Within r2SCAN meta-GGA, the protactinium cobalt carbide PaCoC (space group P4<sub>2</sub>/mmc) is found to have a largest atomic moment of 1.28 μB, a magnetisation of 0.00 T, a size of the spin polarisation at Fermi level of 0.00 % and a lead of parallel spins over the best other order of -29.6 meV per magnetic atom. Ti<sub>2</sub>Nb<sub>4</sub>N<sub>3</sub>Cl<sub>4</sub>F<sub>2</sub> (space group C2/m) was studied in r²SCAN+D4, where its density equals 5.24 g/cm³ and its states at Fermi level equals 0.295 per eV per atom. NiIrAsSe<sub>3</sub> (space group Pc) was studied in r2SCAN meta-GGA, where its volume equals 18.0 Å³ per atom. Within r2SCAN meta-GGA, the Y-Nb-Mo-Al compound YNbMoAl<sub>4</sub> (space group I-4m2) is found to have a density of 5.13 g/cm³, a cohesive energy of 4.82 eV/atom and a states at Fermi level of 0.366 per eV per atom.